First-principles data

Ru4Ni2Al3Ga3 (I4/mmm) was studied in optB86b-vdW (remark: doubtful: it includes the strain energy of another functional's geometry), where its energy of mixing from Ru2NiAl3 and Ru2NiGa3 in the P4/mmm structure equals 1.003 meV/atom.